DFT-r2SCAN run on Sc₂PdCu₂ (#127), (101) surface, 12.3 Å film finished: mean nearest-neighbour (NN) spacing = 2.513 Å, height difference between the highest and lowest nuclei in the film = 11.55 Å, shortest interatomic distance d_min = 2.298 Å
DFT-r2SCAN run on Mg₃Ga₂Al (#72), (010) surface, 21.3 Å film finished: mean nearest-neighbour (NN) spacing = 2.736 Å, height difference between the highest and lowest nuclei in the film = 18.76 Å, shortest interatomic distance d_min = 2.679 Å
DFT-PBEsol run on KRhTe2 (R3m), (11-20) surface, 6.1 Å film finished: mean nearest-neighbour (NN) spacing = 2.788 Å, height difference between the highest and lowest nuclei in the film = 5.164 Å, shortest interatomic distance d_min = 2.538 Å
r²SCAN+D3(BJ) run on Ga6Te4SeS (Cm), sheet, 2 layers finished: mean nearest-neighbour (NN) spacing = 2.481 Å, thickness d from the bottommost to the topmost atom = 13.03 Å, mean interlayer spacing ⟨d⟩ = 7.512 Å
DFT-r2SCAN run on YAgSi (Pnma), (010) surface, 8.3 Å film finished: mean nearest-neighbour (NN) spacing = 2.664 Å, height difference between the highest and lowest nuclei in the film = 6.733 Å, shortest interatomic distance d_min = 2.504 Å
DFT-r2SCAN run on Sc₄TiIn₅ (#123), (110) surface, 8.8 Å film finished: mean nearest-neighbour (NN) spacing = 3.053 Å, height difference between the highest and lowest nuclei in the film = 6.884 Å, shortest interatomic distance d_min = 2.850 Å
DFT-r2SCAN run on Ta₉Nb₂ (#12), (100) surface, 7.7 Å film finished: mean nearest-neighbour (NN) spacing = 2.709 Å, height difference between the highest and lowest nuclei in the film = 6.398 Å, shortest interatomic distance d_min = 2.616 Å
DFT-r2SCAN run on VMo₄ (#12), (100) surface, 12.6 Å film finished: mean nearest-neighbour (NN) spacing = 2.566 Å, height difference between the highest and lowest nuclei in the film = 11.01 Å, shortest interatomic distance d_min = 2.434 Å